Calculated properties

crystal  space group  case  method  ¹⁴N isotropic hyperfine coupling constant [MHz]  ¹⁴N anisotropic hyperfine constant b (A∥ = a + 2b) [MHz]  ¹⁴N nuclear quadrupole coupling constant [MHz]  integrated spin magnetization in the atom's Voronoi volume [electrons]
beta-Si3N4  P63/m, #176  defect pair of a N vacancy and a Ti-on-Si substitution, charge 0, spin 1/2, on the N site with 3 Si at a mean 1.73 Å, about Cs symmetry, nucleus: N with 3 Si at 1.73 to 1.75 Å, 3.51 Å from the atom with the most spin, mean of 2 alike  DD-PBE0 on HSE06 geometries  4.79  1.07  -2.40  0.019